At the r2SCAN level, a missing cadmium atom (v_Cd) in cadmium(II) telluride (CdTe) (charge -2, atom: Cd with 4 Te at 2.78 to 2.88 Å, 4.5 Å from the defect) shows a Bader charge of Cd (ground state) of 0.58 e and a change in the Bader charge of Cd (from the perfect crystal) of -0.02 e.